## La2Ru2CGe2 in C2/m, phosphorus substituting for carbon, substituted fraction x = 1/4
r2SCAN results
electronic density of states near the Fermi level (within about 0.4 eV): 0.489 states/eV per atom

## La2Co2Si (lanthanum cobalt silicide) in R-3m, neutral native lanthanum interstitial, 35-atom simulation cell, with respect to the elemental phases
r2SCAN+SOC results
remark: doubtful: it includes the strain energy of another functional's geometry
defect formation enthalpy ΔH_f: 1.02 eV

## Zr3Ti3SiAs2 in P-62m, (10-10) surface, 17.9 Å film
PBEsol results
work function Φ: 3.68 eV

## BeCu2I4 in I-42m
HSE06 results
formation energy per atom: -0.58 eV atom⁻¹

## PdZnF4 (palladium zinc fluoride) in I-4
DD-r2SCANH+SOC results
calculated largest spacing between adjacent energy levels near the Fermi level: 6.644 eV
calculated occupied-unoccupied gap: 6.644 eV

## CaNbO3 (calcium niobium oxide) in R3c, (11-20)-oriented surface, 8.3-Å-thick slab
HISS results
electronic density of states near the Fermi level (within about 0.2 eV): 0.254 states/eV per atom

## Ag3VSe4 (silver vanadium selenide) in P-43m, neutral vanadium antisite on the silver site, calculated in a cell of 32 atoms
LDA results
calculated occupied-unoccupied gap: 0.088 eV

## La2FeSnO6 (lanthanum iron tin oxide) in R-3
SOGGA11 results
remark: not the ground state
maximum local spin moment: 3.548 μ_B